First-principles data

- BaMgC2O6 (R-3), same cell size and shape as SrMgC2O6: HSEsol computed E_g^dir 6.208 eV
- SnSi3 (R3m), same cell size and shape as GeSi3: DFT (PBEsol) lowest Γ-point phonon frequency excluding acoustic modes (imaginary reported as negative) 26.44 cm^-1
- Hg4CdSeTe4 (R3m): DFT (PBEsol) formation energy from the elements -0.20 eV atom⁻¹
- VWRhPt (Pmmm): r2SCAN meta-GGA lowest Γ-point phonon frequency excluding acoustic modes (imaginary reported as negative) 106.8 cm^-1
- ZnO (zinc(II) oxide), +2.25% [0001]/[1-100] shear strain: HSE06 hybrid DFT computed electronic band gap 2.48 eV [lab value: unstrained ZnO (P63mc): band gap = 3.4 eV (298 K)]
- Hg5S2SeTe2 (R3m): Stillinger-Weber (force field) isotropic shear modulus μ (Hill approximation) 16.37 GPa, E_Hill 44.34 GPa, elastic constant C11 69.97 GPa, elastic constant C12 40.00 GPa, elastic constant C13 38.49 GPa, elastic constant C33 82.42 GPa
- K3RbGe2As4 (Cm): HSE06 hybrid DFT average distance from Rb to its 10 nearest neighbors 3.664 Å, average distance from K to its 10 nearest neighbors 3.635 Å
- TaSb2N3 (P4/mmm): MS1 formation energy from the elements 0.71 eV atom⁻¹
- Mg2CdO3 (Immm): r2SCAN+D3(BJ) low-frequency dielectric constant 17.0
- Cu2GeO2 (C2/c): DFT (PBEsol) (remark: doubtful) direction-averaged hole mass m_h (harmonic mean) 1.319 m_e
- SnGeAs2 (I-42d): DFT (PBEsol) (remark: doubtful: the cell is unstable against strain in DFT) elastic constant C11 101.0 GPa, elastic constant C12 66.36 GPa, elastic constant C13 33.65 GPa, elastic constant C33 26.80 GPa, elastic constant C44 11.60 GPa
- KAuO (I4/mmm): HISS mean atomic volume 21.9 Å³/atom
- Pd3O8 (R-3): r2SCAN meta-GGA lowest Γ-point phonon frequency excluding acoustic modes (imaginary reported as negative) 135.8 cm^-1
- Ag2HgGeTe4 (I-42m), same cell size and shape as Ag2HgSnTe4: DFT (PBEsol) lowest Γ-point phonon frequency excluding acoustic modes (imaginary reported as negative) 28.95 cm^-1
- Ba2Ga2Al2Se5S3 (P1): r2SCAN meta-GGA low-frequency dielectric constant 8.6
- SrAgGaN (P4/nmm): r2SCAN meta-GGA bulk resistivity at room temperature 26.9 uOhm cm
- Cu2InAlTe2Se2 (P1): DFT (PBEsol) mean atomic volume 25.3 Å³/atom
- stannite Ag2CdSnSe4: GAM lowest Γ-point phonon frequency excluding acoustic modes (imaginary reported as negative) 34.52 cm^-1
- Gd3ScO (Pm-3m), under biaxial strain of +2.4% in the (001) plane: MACE-MPA-0 (machine-learned potential) (remark: not the ground state) mean atomic volume 24.4 Å³/atom
- Mg2AgGaSe4 (I-42m): HLE17 (remark: doubtful) direction-averaged hole mass m_h (harmonic mean) 0.808 m_e
- MnNi7 (Fm-3m), -2.25% biaxial strain in the (001) plane, other dimensions held: TM D(E) averaged from about 0.2 eV below to about 0.2 eV above E_F 1.016 states/eV per atom, spin polarization near the Fermi level -59.16 %, largest atomic spin magnetic moment 3.237 Bohr magnetons
- PtCuAl6 (P4/mmm): M06-SX D(E) averaged from about 0.2 eV below to about 0.2 eV above E_F 0.305 states/eV per atom
- Ga3GeSe2 (Immm): PET-OMAD-S (machine-learned potential) isotropic shear modulus μ (Hill approximation) 30.92 GPa, E_Hill 79.47 GPa, Poisson's ratio (Hill) 0.285, polycrystalline longitudinal sound velocity 4.072 km/s, transverse elastic wave velocity in the polycrystal 2.232 km/s, Debye temperature Θ_D from the average sound velocity 274.8 K
- SrCaCl2 (R-3m): PET-MAD-S 1.6 (machine-learned potential) (remark: doubtful: it relaxed to a cell whose proportions differ from the given one's by over 8%) lowest Γ-point phonon frequency excluding acoustic modes (imaginary reported as negative) 39.67 cm^-1